Computed values

We ran r²SCAN+rVV10 on C-doped antipolar orthorhombic Pbca ZrO<sub>2</sub> with 12.5% of the cation sites occupied by C (zero stress, one Zr<sub>28</sub>C<sub>4</sub>O<sub>64</sub> special quasirandom structure (SQS)) and found that its average Bader charge of C is 2.37 e, its average Bader charge of Zr is 2.67 e and its average Bader charge of O is -1.32 e.